Q: What does r2SCAN give for KLaHf$_2$O$_6$ [Amm2, #38] (8 GPa, relaxed from monoclinic Cm) (remark: doubtful: it includes the strain energy of another functional's geometry)?
A: The enthalpy relative to the Amm2 structure is 0.010 meV/atom.